formula, space group, system, functional, "shortest Hf–P bond length, q = 0 [angstrom]", "Hf off-site displacement, q = 0 [angstrom]"
InAlP₂, #115, Hf substitutional on Al (Hf(Al)), DFT-r2SCAN, 2.51, 0.02